DFT results

bcc wolfram, vacancy-mediated tin diffusion on the tungsten sublattice, path: the lowest for long-range travel by DFT-r2SCAN -> migration barrier 2.41 eV
orthorhombic titanium disilicide (TiSi₂) in Fddd, #70, Nbᵢ migration, lattice parameters a < b < c by PBEsol on r2SCAN geometries (remark: not checked against measurements; a lower, disordered structure isn't counted) -> migration barrier (along [101]) 1.58 eV, migration barrier (in all three dimensions) 1.72 eV, solution energy at the highest saddle (against bulk Nb) 4.43 eV, energy of the true interstitial above the lowest form, where it takes a host atom's site 0.31 eV, migration barrier as a true interstitial, never resting on a host atom's site 1.41 eV
cubic titanium(III) nitride (TiN) in Fm3̄m, #225, vacancy-mediated migration of iron, replacing titanium, with a titanium-site vacancy as its partner by DFT-r2SCAN (remark: not checked against measurements; activation energies built on it missed their lab check) -> migration barrier (in all three dimensions) 3.16 eV, top of the highest hop in which the guest moves (above the lowest guest-vacancy pair) 1.51 eV
diffusion of the Si self-interstitial along the coincidence interface of Si-terminated CoSi2(111) with N-terminated WC-type TaN(0001), matched at 7:12 surface cells, rotated by 10.9°, TaN strained by -2.2% and -2.2% by RPBE (remark: the same calculation in r2SCAN missed its lab check; an idealized interface; a path might leave an antisite behind; a lower structure may exist; the clean interface may be only metastable) -> migration barrier (along [-101]) 2.28 eV, migration barrier (along [1-21]) 2.28 eV
Ti3SiC2 in P63/mmc, Ru migration by the vacancy mechanism, on Si's site, paired with a vacancy of Si by optB86b-vdW on r2SCAN geometries (remark: not checked against measurements; a lower path may be missing; activation energies built on it missed their lab check) -> migration barrier (within the (001) plane) 0.73 eV, top of the highest hop in which the guest moves (above the lowest guest-vacancy pair) 0.36 eV
MnP-type NiSi in Pnma, P migration by the vacancy mechanism, path: the lowest for long-range travel, on Si's site, paired with a vacancy of Si by RPBE (remark: not checked against measurements) -> migration barrier 1.37 eV
Ru2Al3 in I4/mmm, Al vacancy by RPBE (remark: the same calculation in r2SCAN missed its lab check on diffusion in compounds; a lower path may exist; uses lower magnetic states in which it wasn't relaxed) -> migration barrier (along c) 1.83 eV, activation energy of diffusion, formation plus migration (along c, stoichiometric crystal at 300 °C) 3.84 eV
orthorhombic hafnium dioxide (HfO₂) in Pca2₁, #29, Pᵢ migration, path: the lowest for long-range travel along one line, charge -1 by DFT-HSE06 (remark: not checked against measurements) -> migration barrier 0.72 eV
diamond-cubic Ge in Fd-3m, Ga migration by the interstitial mechanism, path: the lowest for long-range travel, charge +1 by DFT-r2SCAN -> migration barrier 1.12 eV
wurtzite aluminium nitride, Bᵢ migration, path: the lowest for long-range travel within one plane, charge +3 by DFT-PBEsol (remark: not checked against measurements) -> migration barrier 1.14 eV, migration volume (positive if pressure raises the barrier) 1.8 Å³, slope of the migration barrier with tensile biaxial strain in the (001) plane -113 meV/%, slope of the migration barrier with tensile strain under uniaxial stress along [100] (minimum over orientations) -65 meV/%, slope of the migration barrier with tensile strain under uniaxial stress along [100] (maximum over orientations) 4 meV/%
orthorhombic TiAl₂ in Cmmm, #65, point defect Va_Al, a < b setting by DFT-r2SCAN (remark: this method missed its lab check on diffusion in compounds) -> migration barrier (along a) 1.11 eV, activation energy of diffusion, formation plus migration (along a, stoichiometric crystal at 300 °C) 2.91 eV, migration barrier (along b) 1.71 eV, activation energy of diffusion, formation plus migration (along b, stoichiometric crystal at 300 °C) 3.51 eV, migration barrier (along c) 1.11 eV, activation energy of diffusion, formation plus migration (along c, stoichiometric crystal at 300 °C) 2.91 eV
hexagonal elemental ruthenium (Ru) in P6₃/mmc, #194, vacancy-mediated migration of tungsten, replacing ruthenium, with a ruthenium-site vacancy as its partner by optB86b-vdW on r2SCAN geometries (remark: not checked against measurements) -> migration barrier (in all three dimensions) 2.28 eV, top of the highest hop in which the guest moves (above the lowest guest-vacancy pair) 1.75 eV, solute-vacancy binding energy (positive if they attract) 0.01 eV
cubic scandium trialuminide (Al₃Sc) in Pm3̄m, #221, point defect Va_Sc by DFT-r2SCAN (remark: this method missed its lab check on diffusion in compounds; a lower path may exist) -> migration barrier 3.88 eV, activation energy of diffusion, formation plus migration (stoichiometric crystal at 300 °C) 5.15 eV
Si adatom on the mixed Ru/Si-terminated RuSi(110) surface (CsCl structure), bulk-truncated surface by RPBE (remark: the same calculation in r2SCAN missed its lab check on pure metals' adatoms) -> migration barrier (along [001]) 0.38 eV, activation energy of diffusion, formation plus migration (along [001], stoichiometric crystal at 300 °C) 0.60 eV, migration barrier (across [001]) 0.29 eV, activation energy of diffusion, formation plus migration (across [001], stoichiometric crystal at 300 °C) 0.51 eV
Ta2N in P-31m, Mo migration by the interstitial mechanism by HSE06 on r2SCAN geometries (remark: not checked against measurements; a lower, disordered structure isn't counted; a hybrid on so coarse a k-mesh is unreliable in a metal) -> migration barrier (within the (001) plane) 1.01 eV
rutile GeO2 in P42/mnm, F migration by the interstitial mechanism, path: the lowest for long-range travel along one line, charge +1 by DFT-HSE06 (remark: not checked against measurements) -> migration barrier 1.86 eV